c-Si, Zn–Ge complex (Zn_{Si}–Ge_{Si}), charge -1, spin 1/2, about Cs symmetry, nucleus: Si with 3 Si at 2.33 to 2.36 Å and 1 Zn at 2.35 Å, 3.88 Å from the atom with the most spin, mean of 2 alike by HSE06 hybrid DFT (remark: sensitive to the k-mesh) -> net spin on the atom (in its Voronoi cell) 0.033 electrons, net s spin on the atom (in its PAW sphere) 0.002 electrons, net p spin on the atom (in its PAW sphere) 0.013 electrons, net d spin on the atom (in its PAW sphere) 0.002 electrons